At the HSE06 level, Li2MgGe [P63mc] shows an energy of formation of -0.39 eV/atom.
According to r²SCAN, AgFe3Se5 [Cm] has a volume of 24.5 Å³/atom.
At the r²SCAN level, alpha-PbO2-type MnF2 shows an energy of formation of -2.89 eV/atom. Measurements on MnF2 (P42/mnm) find a formation enthalpy of -795 kJ/mol (single crystal, 298 K).
According to r2SCAN+rVV10, Zr2Mn4ZnN2 [I4mm] has a net moment of 0.00 μB/atom.
At the an optimally tuned hybrid (PBE-based) level, double perovskite Ba2LuNbO6 shows a tuned share of exact exchange at short range of 22.7 % and a spread of the Wannier function that it's tuned on of 1.49 Å².
At the r²SCAN level, CsKTa2Si4O14 [Amm2] shows an energy of formation of -2.98 eV/atom.
According to PBE, CsPdF3 [P63/mmc] has an energy of formation of -1.77 eV/atom.
At the r2SCAN+rVV10 level, CuFeCl6 [P2/c] shows a largest atomic moment of 3.94 μB and a magnetisation of 0.32 T.
According to r²SCAN, Mg3AsP [P3m1] has a volume of 20.3 Å³/atom.
At the PBE0 level, Rb2AgFeCl6 [Fm-3m] shows a largest atomic moment of 4.10 μB, a magnetisation of 0.00 T and a lead of parallel spins over the best other order of -25 meV per magnetic atom.
At the PBE level, Hf2ON2 [P-3m1] shows a volume of 12.1 Å³/atom.
At the r²SCAN level, RuP4H4 [C2/c] shows a volume of 12.5 Å³/atom.
According to r²SCAN, NaPbLuO4 [Pmc21] has a volume of 13.2 Å³/atom.
At the r²SCAN level, TiRhBi [F-43m] shows a calculated least direct gap of 1.67 eV.
At the r2SCAN with spin-orbit coupling level, Tl4HgTe3 [Ibam] shows a spin splitting at the valence edge in r2SCAN of 0.000 meV, a Rashba coefficient of the valence edge in r2SCAN of 0.00 eV Å, a spin splitting at the conduction edge in r2SCAN of 0.000 meV, a Rashba coefficient of the conduction edge in r2SCAN of 0.00 eV Å and a valley splitting of the valence edge in r2SCAN of 0.000 meV.
At the PBE level, YPb [Pm-3m] shows an energy of formation of -0.41 eV/atom.